DFT results

Compound	Symmetry	Case	Method	Remark	Result	expt.
WTaSe3Te	P3m1	+1.2% biaxial strain in the (0001) plane	rev-vdW-DF2	-	electronic density of states near the Fermi level (within about 0.2 eV) 0.475 states/eV per atom; strain energy per atom 3.602 meV per atom; mean in-plane stress σ∥ (positive = tensile) 2.189 GPa	-
1T-VS2	P-3m1	on the lattice of TaS2	DFT-LDA	doubtful	electronic density of states near the Fermi level (within about 0.2 eV) 0.706 states/eV per atom; near-EF spin polarization 7.75 %	-
Y2HfGeO7	Cm	-	DFT (PBE)	-	volume per atom 13 Å³ per atom	-
Ag3Pt	Pm-3m	+2.25% biaxial strain in the (001) plane, other dimensions held	PW91	-	electronic density of states near the Fermi level (within about 0.2 eV) 0.281 states/eV per atom; Fermi-surface average of vF 8.620 10⁵ m/s; strain energy per atom 12.76 meV per atom; mean in-plane stress σ∥ (positive = tensile) 5.035 GPa	-
TiFe3Co2	Cmmm	-	DFT (PBE)	doubtful	magnetic moment 1.5 Bohr magnetons per atom	-
Sc2YN3	Immm	-	DFT (PBEsol)	-	mass density 4.998 g/cm³; mean NN distance 2.253 angstrom; lattice parameter along the a axis 3.247 angstrom; b lattice parameter 4.627 angstrom; c-axis lattice parameter 9.768 angstrom; average Y-site bond length (6 nearest neighbors) 2.348 angstrom	-
KCaCO3F	P-6m2	-	DFT (PBE)	-	computed minimum direct band gap 4.400 eV	-
ordered In1.5Ga0.5O3	R3	-	DFT (PBE)	-	enthalpy of formation -1.6 eV per atom	-
CoPd3AgCd3	P4mm	-	DFT (PBE)	-	magnetic moment 0.2 Bohr magnetons per atom	-
CrTi3MoN5	I4mm	-	hybrid DFT (HSE06)	not the ground state	highest spin moment of any atom 2.326 μB	-
K4MnSi2O7	P-1	-	DFT (r2SCAN)	-	magnetic moment 0.4 Bohr magnetons per atom	-
ordered Ge1.5Si1.5N4	P-6	[1-100] axis strained uniaxially by -1.5%	DFT (PBEsol)	-	strain energy per atom 2.146 meV per atom; longitudinal stress in uniaxial tension (+) or compression (−) -3.630 GPa	-
lithium hexafluoroarsenate	R-3	-	DFT (PBEsol)	-	static k value 6	-
HfZrCrN3	P3m1	-	MACE-MPA-0 (machine-learned potential)	-	softest optical mode frequency at q = 0 (negative if unstable) 90.89 cm-1	-
CuNbO3	R3c	-	SevenNet-0 (machine-learned potential)	-	energy per atom referenced to the R-3c structure -0.88 meV per atom	-
TaVSe5	Pm	-	PET-OMAD-S (machine-learned potential)	doubtful: it relaxed to a cell whose proportions differ from the given one's by over 8%	volume per atom 29 Å³ per atom	-
Fe2CoCu	P2/m	biaxial ε∥ = +3.6%, (001) plane	LAK	-	magnetic moment 1.9 Bohr magnetons per atom	-
ordered Mg0.25Cd0.25Zn0.5O	P4mm	-	PBE0@PBE	-	computed minimum direct band gap 4.289 eV	-
xenotime yttrium orthophosphate	I41/amd	applied [100]–[001] shear of +2.25%	DFT (r2SCAN)	-	mean NN distance 1.666 angstrom; shortest bond length from P to its first coordination sphere 1.540 angstrom; largest P–ligand distance in the first coordination shell 1.543 angstrom	-
ordered InP0.25As0.5Sb0.25	Pmm2	biaxial ε∥ = -1.2%, (001) plane	DFT (PBEsol)	-	lattice parameter along the a axis 4.289 angstrom; b lattice parameter 8.613 angstrom; c-axis lattice parameter 6.208 angstrom; mass density 5.517 g/cm³; mean NN distance 2.608 angstrom; shortest bond length from In to its first coordination sphere 2.544 angstrom	-
MoPtS3Se	Pm	-	DFT-LDA	doubtful: it includes the strain energy of another functional's geometry	enthalpy of formation -0.3 eV per atom	-
Te	Pm-3m	-	DFT (r2SCAN)	-	electronic density of states near the Fermi level (within about 0.2 eV) 0.557 states/eV per atom; Fermi-surface average of vF 15.75 10⁵ m/s; energy per atom referenced to the P3221 structure 79.41 meV per atom	-
ordered Zr0.5Ti0.5S2	P-4m2	-	DFT (PBE)	-	enthalpy of formation -1.3 eV per atom	-
Al3As2P	P3m1	-	TPSS	-	hole eff. mass (directional harmonic avg.) 0.294 mₑ	-
B6N5As	Amm2	-	r2SCAN+D3(BJ)	-	mass density 2.866 g/cm³; mean NN distance 1.488 angstrom; lattice parameter along the a axis 6.646 angstrom; b lattice parameter 2.615 angstrom; c-axis lattice parameter 13.99 angstrom; average As-site bond length (3 nearest neighbors) 1.792 angstrom	-
Pd5B	I4/mmm	[110] axis strained uniaxially by +2.4%	r2SCAN+rVV10	-	electronic density of states near the Fermi level (within about 0.2 eV) 0.642 states/eV per atom; strain energy per atom 4.550 meV per atom; longitudinal stress in uniaxial tension (+) or compression (−) 4.381 GPa	-
paraelectric LN	-	biaxial ε∥ = +0.5%, (0001) plane	MS2	-	computed VBM–CBM gap 2.6 eV	unstrained LiNbO3 (R3c): band gap 4.0 eV (approximate)
ordered Sn1.5Ge1.5N4	R3	-	DFT (PBE)	-	volume per atom 14 Å³ per atom	-
LuMn2BSi	Cmcm	-	DFT (PBE)	-	highest spin moment of any atom 1.090 μB	-
TaSi5C6	P3m1	+3% (0001) biaxial strain, out-of-plane dimension fixed	r2SCAN+rVV10	-	electronic density of states near the Fermi level (within about 0.4 eV) 0.147 states/eV per atom	-
IrCu6Al	R-3m	-1% biaxial strain in the (0001) plane	DFT (r2SCAN)	-	electronic density of states near the Fermi level (within about 0.2 eV) 0.486 states/eV per atom; strain energy per atom 2.992 meV per atom; mean in-plane stress σ∥ (positive = tensile) -3.526 GPa	-
antimony oxysulfide	-	atomically thin sheet, uniaxial ΔL/L0 = +4.8% along the in-plane direction orthogonal to a shortest lattice vector	DFT (PBEsol)	-	strain energy per atom 6.534 meV per atom; in-plane uniaxial stress (+ tensile, − compressive) 1.014 N/m	-